Computed values

Hf4MgC2As (space group P-6m2) by LDA -> calculated energy gap 0.0 eV
ZnNb5 (space group P4/mmm) by LDA -> near-Fermi-level density of states (DOS, window half-width ≈ 0.2 eV) 1.039 states/eV per atom
PtBa2LiO6 (space group P4/mmm) by SevenNet-0 (machine-learned potential) -> elastic stiffness coefficient c44 26.79 GPa, Poisson's ratio (Voigt–Reuss–Hill average) 0.367, speed of sound (longitudinal, polycrystalline) 4.382 km s⁻¹, isotropic aggregate VS 2.009 km s⁻¹, Debye temperature from elastic constants 280.8 K
Au4Pd4Ge (space group I4/mmm) by OFR2 -> near-Fermi-level density of states (DOS, window half-width ≈ 0.2 eV) 0.399 states/eV per atom